Calculated properties

NaCr4Ru(CO)20(C2HNF2)3(CN)F2 (space group P1, No. 1) | HSE06 | theoretical band gap 2.31 eV
mercury beryllium telluride (HgBe<sub>2</sub>Te<sub>3</sub>) (space group Imm2) | HSE06 | theoretical band gap 1.90 eV
hafnium telluride (Hf<sub>4</sub>Te<sub>5</sub>) (space group P6<sub>3</sub>/mmc) | r2SCAN+D3 | theoretical band gap 0.00 eV
BaSnS3 (space group Pnma) | HSE06 | theoretical band gap 1.68 eV
magnesium beryllium scandium oxide (MgBeSc<sub>2</sub>O<sub>5</sub>) (space group Pbam) | HSE06 | theoretical band gap 5.93 eV
CsHf3Ru3Ir8Sb2 (space group P4/mmm) | r²SCAN | theoretical band gap 0.00 eV
zinc beryllium selenide (ZnBeSe<sub>2</sub>) (space group Pna2<sub>1</sub>) | HSE06 | theoretical band gap 3.61 eV
cesium thorium titanium selenide (Cs<sub>24</sub>Th<sub>11</sub>TiSe<sub>36</sub>) (space group Cm) | HSEsol | theoretical band gap 2.41 eV
ordered MnSb<sub>0.5</sub>As<sub>0.5</sub> (space group P-6m2) | r²SCAN | theoretical band gap 0.00 eV
Sr5O2(AsO3)(AsO4) (space group P21) | HSE06 | theoretical band gap 4.90 eV
YRh3O6 (space group P212121) | HSE06 | theoretical band gap 2.75 eV
smithsonite (ZnCO<sub>3</sub>) | DD-RSH-CAM with spin-orbit coupling | theoretical band gap 8.20 eV